DFT results

With r²SCAN on HSE06 geometries, we obtain for a Nb$_{Zr}$ center in m-ZrO$_{2}$ (charge 0, spin 1/2, about C1 symmetry, nucleus: Zr with 7 O at 2.05 to 2.28 Å, 3.43 Å from the atom with the most spin) (remark: hardly checked against measurements for such a metal; the isotropic part lacks core polarization; in a test radical the isotropic part was over 25% off the all-electron value) an anisotropic component (A∥ − A$_{iso}$)/2 of the ⁹¹Zr hyperfine tensor of -0.50 MHz.